Simulation summary

amorphous InGaZnO4 (cooled at 270 K/ps), O atom (bonded to 1 In, 1 Ga and 1 Zn; 3.84 Å from the defect) at interstitial H (charge -1; as H on metal; nearest metals Zn at 1.7 Å, In at 2.0 Å, Zn at 2.1 Å, Ga at 2.7 Å and Ga at 3.4 Å) | HSE06 on r2SCAN geometries (remark: such values missed their lab check; a learned potential made the glass; usually not the lowest form at this charge) | C_Q(¹⁷O): -5.84 MHz
methylated amorphous SiO₂ as a model for SiOCH, with 2.8 Si–CH₃ nm⁻² and 1.4 OH nm⁻², H2 adsorbed on a full inhibitor layer of CF3COOH (bound by CF3COOH + OH* → C2O2F3* + H2O; 0.7 per nm²), 1.45 nm² cell, gas at 10 Pa | transition-state theory on HSE06-D3(BJ)//r2SCAN+rVV10 (remark: r2SCAN+rVV10 missed its lab check on layers' densities and losses; one patch of a glass that a learned potential made; the slab may have a lower form) | log10(equilibrium coverage) of the molecularly adsorbed species at 250 °C, as a fraction of sites and with reactions neglected: -6.6